{"formula": "reaction Al(N(CH3)2)2(Cp)* → Al(N(CH3)2)(Cp)* + N(CH3)2* on Al-terminated D023-ZrAl3(110)", "xc": "optB88-vdW//rev-vdW-DF2", "remark": "the same calculation in rev-vdW-DF2 missed its lab check", "Ea from the adsorbed reactant [eV]": 0.48, "transition-state energy referenced to the vapor-phase reactant [eV]": -2.59}
{"formula": "the reaction Cu(dmap)2* → Cu(dmap)* + dmap* on Al/Cu-terminated θ-CuAl2(101)", "case": "dmap: 1-dimethylamino-2-propoxide", "xc": "RPBE//rev-vdW-DF2", "remark": "a bond is so stretched that an adsorbate may be little more than its pieces; it probably has a faster way to split", "Ea from the adsorbed reactant [eV]": 0.31}
{"formula": "the reaction Ru(acac)(CO)2* → Ru(CO)2* + acac* on Ru(10-15)", "case": "acac: acetylacetonate", "xc": "RPBE//rev-vdW-DF2", "remark": "the barrier may be too low, as DFT didn't follow the whole path", "Ea from the adsorbed reactant [eV]": 0.22}
{"formula": "AlFI2* → AlI2* + F* on the Al-terminated NiAl(100) surface", "xc": "RPBE//rev-vdW-DF2", "Ea from the adsorbed reactant [eV]": 0.35, "transition-state energy referenced to the vapor-phase reactant [eV]": -1.69}
{"formula": "reaction SiH4* → SiH3* + H* on Si-terminated tetragonal MoSi2(112) precovered with 3.6 (Cp) per nm²", "case": "1.65 nm² cell", "xc": "r2SCAN+rVV10//rev-vdW-DF2", "remark": "the same calculation in rev-vdW-DF2 missed its lab check on clean surfaces' barriers; the barrier may be too high, as the path starts above the reactants' lowest state; the layer rearranges into a higher form than its reference, and a lower one may exist; the search may have missed a lower arrangement of the layer", "Ea from the adsorbed reactant [eV]": 1.06, "transition-state energy referenced to the vapor-phase reactant [eV]": 0.83}
{"formula": "reaction Co(CH2CHCH2)(CO)3* → Co(CH2CHCH2)(CO)2* + CO* on Co/Si-terminated CoSi(100) precovered with 2.6 N(CH3)2 per nm²", "case": "1.56 nm² cell", "xc": "r2SCAN+rVV10//rev-vdW-DF2", "remark": "the same calculation in rev-vdW-DF2 missed its lab check on clean surfaces' barriers; an adsorbed state may be short-lived; the slab's lower magnetic state isn't used", "Ea from the adsorbed reactant [eV]": 0.31}
{"formula": "the reaction Al(N(CH3)2)2Cl* → Al(N(CH3)2)Cl* + N(CH3)2* on Al/Cu-terminated η2-CuAl(001) (axes b < c < a)", "xc": "rev-vdW-DF2", "remark": "this method missed its lab check; the barrier may be too low, as DFT didn't follow the whole path", "Ea from the adsorbed reactant [eV]": 1.09, "transition-state energy referenced to the vapor-phase reactant [eV]": -2.14}
{"formula": "surface reaction Zn(C2H5)2(ads) → Zn(C2H5)(ads) + C2H5(ads) on Mo(110) at an initial C2H5 coverage of 3.6 nm⁻²", "case": "1.12 nm² cell", "xc": "optB88-vdW//rev-vdW-DF2", "remark": "the same calculation in rev-vdW-DF2 missed its lab check on clean surfaces' barriers; the layer rearranges into a higher form than its reference, and a lower one may exist; an adsorbed state may be short-lived", "Ea from the adsorbed reactant [eV]": 0.00}
{"formula": "reaction Si2Cl6* → SiCl2SiCl3* + Cl* on Si-terminated CoSi2(111) precovered with 3.6 CO per nm²", "case": "1.12 nm² cell", "xc": "optB88-vdW//rev-vdW-DF2", "remark": "the same calculation in rev-vdW-DF2 missed its lab check on clean surfaces' barriers", "Ea from the adsorbed reactant [eV]": 1.29, "transition-state energy referenced to the vapor-phase reactant [eV]": 0.46, "ΔEa,app (covered − clean), with gas-phase reference states [eV]": 0.17}
{"formula": "reaction Hf(NH2)Cp2* → HfCp2(NH)* + H* on Hf/N-terminated HfN(100)", "xc": "r2SCAN+rVV10//rev-vdW-DF2", "remark": "the same calculation in rev-vdW-DF2 missed its lab check", "Ea from the adsorbed reactant [eV]": 1.12}
{"formula": "dissociation of adsorbed AlCl2 into adsorbed AlCl and Cl on Rh(100)", "xc": "rev-vdW-DF2", "remark": "this method missed its lab check", "Ea from the adsorbed reactant [eV]": 0.01}
{"formula": "surface reaction SiH3Cl* → SiH3* + Cl* on NiSi (111), Ni/Si-terminated, carrying 6.9 Cl per nm² beforehand", "case": "1.16 nm² cell", "xc": "rev-vdW-DF2", "remark": "this method missed its lab check on clean surfaces' barriers; the surface itself rearranges; the layer rearranges into a higher form than its reference, and a lower one may exist; DFT didn't follow the whole path", "Ea from the adsorbed reactant [eV]": 1.50, "transition-state energy referenced to the vapor-phase reactant [eV]": 1.17}
{"formula": "formation of CHOH* and O* from HCOOH* on the Ir(211) slab with EtCp preadsorbed at a surface density of 1.6 nm⁻²", "case": "1.82 nm² cell", "xc": "r2SCAN+rVV10//rev-vdW-DF2", "remark": "the same calculation in rev-vdW-DF2 missed its lab check on clean surfaces' barriers", "Ea from the adsorbed reactant [eV]": 0.69, "reverse activation barrier from the separately adsorbed products [eV]": 1.46}
{"formula": "reaction Al(CH3)3* → Al(CH3)2* + CH3* on Al-terminated γ-TiAl(110) precovered with 8.8 Cl per nm²", "case": "1.37 nm² cell", "xc": "optB88-vdW//rev-vdW-DF2", "remark": "the same calculation in rev-vdW-DF2 missed its lab check on clean surfaces' barriers; the surface itself rearranges; the layer rearranges into a lower form than its reference; an adsorbed state may be short-lived; the layer has a lower arrangement that the search missed; counts from the reactant's rearranged layer; the search may have missed a lower arrangement of the layer; may include a further rebuilding of the surface; the layer is metastable", "Ea from the adsorbed reactant [eV]": 0.47}
{"formula": "decomposition of surface-bound SiI4 to surface-bound SiI3 and I on Si-terminated ZrSi2(021) (c < a < b)", "xc": "optB88-vdW//rev-vdW-DF2", "remark": "the same calculation in rev-vdW-DF2 missed its lab check; it probably has a faster way to split", "Ea from the adsorbed reactant [eV]": 0.15, "transition-state energy referenced to the vapor-phase reactant [eV]": -1.50}
{"formula": "the reaction CHCHCC* → CHCC* + CH* on Si/Ti-terminated Ti5Si3(0001)", "xc": "rev-vdW-DF2", "remark": "this method missed its lab check; the program warned about an electronic state; a much lower path may exist", "Ea from the adsorbed reactant [eV]": 1.56}